Calculated properties

crystal; system; method; remark; result
gaseous MoCpCl(CO)3; name: tricarbonylchloro(cyclopentadienyl)molybdenum; G0W0@ωB97X-D3(BJ)//ωB97X-D3(BJ); not checked against measurements; "EB of occupied level 7 (numbered from the HOMO, degenerate levels grouped) 11.1 eV; EB of occupied level 8 (numbered from the HOMO, degenerate levels grouped) 13.8 eV; EB of occupied level 9 (numbered from the HOMO, degenerate levels grouped) 14.1 eV; EB of occupied level 10 (numbered from the HOMO, degenerate levels grouped) 14.5 eV; EB of occupied level 11 (numbered from the HOMO, degenerate levels grouped) 14.8 eV; EB of occupied level 12 (numbered from the HOMO, degenerate levels grouped) 15.1 eV"
amorphous In-Ga-Zn oxide (In:Ga:Zn = 5:1:6); "O atom (bonded to 3 In and 1 Zn; 3.84 Å from the defect) at interstitial H (charge -1; as a hydroxyl; nearest metals Zn at 2.4 Å, Zn at 2.4 Å, Zn at 2.4 Å, Ga at 2.6 Å and In at 2.7 Å)"; r²SCAN; "such values missed their lab check; a learned potential made the glass; it may ionize in a larger cell; metals trap two of the electrons, and in HSE06 such forms are almost never as stable as charge +1; includes a lasting rearrangement of the glass; the sign means little, as η is near 1"; "¹⁷O C_Q 2.09 MHz; EFG asymmetry parameter η 0.91"
bare monoclinic HfO2(-111); "N atom (in C4H12HfN2; bonded to 2 C and Hf) of the adsorbed product of the step Hf(NMe2)3* → Hf(NMe2)2* + NMe2* (earlier: Hf(NMe2)4 dissociates at its bond to NMe2), coverage 0.76 per nm²"; r2SCAN+rVV10; the product may have lower forms; "N-C bond distance 1.45 Å; N-Hf bond distance 2.03 Å; z coordinate relative to the highest non-hydrogen atom of the slab without adsorbate 3.2 Å"
amorphous InGaO_x (In/Ga = 2/1); "O atom (neighbours In at 2.08 Å (which has 5 O), In at 2.09 Å (5 O), In at 2.24 Å (6 O); 2.63 Å from the defect) at an O vacancy (charge +2; the missing O was bonded to 2 In and 1 Ga; nearest metals Ga at 2.1 Å, In at 2.3 Å, In at 2.4 Å, In at 3.4 Å and In at 3.6 Å)"; r2SCAN ΔSCF; "not checked against measurements; a learned potential made the glass; without the cell's charged background, about 0.2 eV higher per unit of positive charge"; ΔBE(O 1s) relative to the O mean in the defect-free film -0.17 eV
4H-SiC(0001):H (1 H per top Si); etch step (*C)3Si• + PF5(g) → (*C)3SiF + PF4(g) (the dangling bond taking F from PF5), simulation cell of 0.98 nm²; r2SCAN+rVV10; "this method missed its lab check on barriers; on the hexagonally stacked one of this polytype's two terraces; semilocal DFT tends to lower or remove radicals' barriers"; "barrier height ΔE‡ above the adsorbed pre-reaction complex 0.71 eV; transition state energy ETS referenced to the free reactants 0.49 eV; reverse barrier from the adsorbed products 1.80 eV; overall activation barrier including desorption (largest uphill energy difference from any state to a later one) 0.71 eV"
α-quartz SiO₂(0001) with 9.7 F per nm², after replacing 1.4 O per nm² by 2 F each; reaction O(surface) + F2(g) → 2 F(surface) + 1/2 O2(g), surface area of 1.44 nm² per cell; RPBE//r2SCAN+rVV10; not checked against measurements; ΔEr averaged over coverage from 0 to this value -3.66 eV
pristine Ru(0001); one impact of a neutral 50 eV Ar atom, normal incidence, impact line 1.49 Å from one top Ru atom and 1.54 Å from another top Ru atom, slab at 0 K, at peak force on the projectile; r²SCAN; "not checked against measurements; one trajectory, not a mean"; E_pot − E_pot(slab at rest, projectile at ∞) 21.23 eV
β-Ga₂O₃; Be(Ga)–Si(Ga), net charge 0, at the Ga lattice position having 4 O atoms 1.84 to 1.87 Å away; r²SCAN; such values missed their lab check; initial-state O 1s core-level shift (CLS, binding-energy scale) from pristine bulk for one atom in the shell 3.0 Å from the defect center, higher in value of the shell's 2 site classes 0.54 eV
H-terminated Ge(100)-(2×1), one H per dimer atom, after substituting Br for 4.7 H per nm²; reaction H(surface) + HBr(g) → Br(surface) + H2(g), surface area of 1.28 nm² per cell; RPA@PBEsol//r2SCAN+rVV10; r2SCAN+rVV10 missed its lab check on metals; ΔEr averaged over coverage from 0 to this value -0.82 eV
gas-phase reaction Ru(C2H5)Cp(CO) + Si(NH2)(OSiH3)3 → RuH(NHSi(OSiH3)3)(C2H5)Cp(CO); "second reactant: a molecular model of an amino group on oxide; surface modeled: silicon oxynitride"; PW6B95-D3(BJ)//ωB97X-D3(BJ); "not checked against measurements; a species has a lower, rearranged form"; ΔH_rxn at 298 K 45.3 kJ/mol
the reaction Co(CO)3(NO)* → Co(CO)3* + NO* on Co/Si-terminated CoSi2(110); -; harmonic transition-state theory on r2SCAN+rVV10//rev-vdW-DF2; "the same calculation in rev-vdW-DF2 missed its lab check on barriers; a bond is so stretched that an adsorbate may be little more than its pieces; a ligand is bound by another atom than usual; the saddle has no imaginary mode on a rigid slab; it probably has a faster way to split"; "200 °C forward rate constant, log10(k/s⁻¹) 12.1; 300 °C forward rate constant, log10(k/s⁻¹) 12.1; 400 °C forward rate constant, log10(k/s⁻¹) 12.2"
amorphous GaZnO_x (Ga/Zn = 5/1); "O atom (bonded to 2 Ga and 2 Zn; 3.17 Å from the defect) at an O vacancy holding one H (charge -1; as H on metal; the missing O was bonded to 3 Ga; nearest metals Ga at 1.6 Å, Ga at 1.7 Å, Ga at 2.2 Å, Ga at 3.2 Å and Ga at 3.3 Å)"; r²SCAN; "not checked against measurements; a learned potential made the glass; metals trap two of the electrons; without the cell's charged background, about 0.2 eV higher per unit of positive charge; with the core hole its sign may differ"; "O 1s binding energy shift without final-state effects, relative to the O average in the defect-free film 0.43 eV; initial-state O 1s core-level binding energy shift relative to the same atom in the defect-free structure 0.03 eV"